Na/Sc co-doped zinc-blende ZnO (25% Na and 25% Sc, as fractions of cation sites) (unstressed, disorder represented by a single Zn24Na12Sc12O48 quasirandom cell) was studied in HSE06 on r2SCAN+rVV10 geometries (remark: not checked against measurements), where its energy relative to the rock salt phase equals 147.1 meV per formula unit.